DFT results

formula  space group  measured  theory  remark  formation energy per atom [eV per atom]
Zr3Ir6Fe2Co  C2/m  -  vdW-DF-cx  doubtful: it includes the strain energy of another functional's geometry  -0.54
Cd3N2  C2/m  Cd3N2 (Sc2O3 type, Ia-3): formation enthalpy 38.6 kcal/mol (298 K)  r2SCAN  -  0.48
La10CuAu  I4/mmm  -  r2SCAN+rVV10+SOC  -  -0.15
Rb5CuO2Te  P4/mmm  -  r2SCAN  -  -1.19
ordered Cd0.5Hg0.25Zn0.25S  Amm2  -  PET-OMAD-S (machine-learned potential)  -  -0.55
ordered HgS0.8Se0.2  I4/mmm  -  r2SCAN+rVV10  -  -0.15
SrLaPt2As2  P-3m1  -  vdW-DF3-opt2  -  -1.17
ordered In0.6Ga0.4P0.8Sb0.2  R3m  -  LDA  doubtful: it includes the strain energy of another functional's geometry  -0.18
Cd2Hg2STe3  P3m1  -  PBEsol  -  -0.26
ordered In0.6Ga0.2Al0.2As  Cm  -  LDA  -  -0.28
Ti2W2CN3  Pmm2  -  HSE06  -  -0.65
TiMo3  P4/mmm  -  PBEsol  -  -0.12